Simulation summary

ordered W0.5Mo0.5Ru3 [No. 187], -2.25% [1-100] uniaxial strain by PBE → electronic density of states near the Fermi level (within about 0.2 eV) 1.030 states/eV per atom, strain-induced change in total energy 10.41 meV/atom, uniaxial normal stress (compression negative) -10.15 GPa